First-principles data

Q: What does DFT-PBEsol give for CoCu (space group P-6m2, No. 187)?
A: The formation energy is 0.16 eV per atom.

Task: estimate the DFT-PBEsol result for a neutral beryllium-on-sulfur antisite (site 1 of 3) in Be4CdS3Se2 (space group R3m, No. 160) (supercell size: 40 atoms).
Answer: mean outward shift of the defect site's first shell of neighbours 0.013 Å and largest shift of a host atom 0.193 Å

Task: estimate the revPBE result for the (110) Ba2BiIn surface (space group Amm2, No. 38) (7.2-Å-thick slab).
Answer: electron affinity 2.46 eV

Task: estimate the DFT-PBEsol result for Ba2CuO3 (space group Immm).
Answer: volume 16.9 Å³ per atom